{"formula": "α-alumina", "sg": "No. 167", "case": "complex formed by a fluorine substitutional on oxygen and a germanium substitutional on aluminum, charge +1, spin 1/2, about C1 symmetry, nucleus: F with 3 Al at 1.82 to 2.12 Å, part of the defect, 2.3 Å from the atom with the most spin", "xc": "r²SCAN on HSE06 geometries", "remark": "this charge is never the stable one; in a test radical the isotropic part was over 25% off the all-electron value", "isotropic ¹⁹F hyperfine coupling a [MHz]": 894, "axial ¹⁹F hyperfine coupling b (A∥ = a + 2b) [MHz]": 111}
{"formula": "HfSiO4", "sg": "I41/amd", "case": "F on O's site next to a vacancy of O, charge -2, spin 1/2, about Cs symmetry, nucleus: F with 2 Hf at 2.06 to 2.23 Å, part of the defect, 4.36 Å from the atom with the most spin", "xc": "PBEsol on HSE06 geometries", "remark": "in a test radical the isotropic part was over 25% off the all-electron value", "isotropic ¹⁹F hyperfine coupling a [MHz]": -23.2, "axial ¹⁹F hyperfine coupling b (A∥ = a + 2b) [MHz]": -2.33}